Simulation summary

At the BEEF-vdW level, L12 LaPd3 in Pm-3m shows a lattice constant a of 4.273 Å. Measurements on LaPd3 (Pm-3m) find a = 4.233 Å (ordered Cu3Au type).
At the LAK level, nichromite (nickel(II) chromite) shows a magnetic moment per atom of 0.57 μB/atom. Measurements on it find a saturation moment per atom of 0.043 μB (spinel).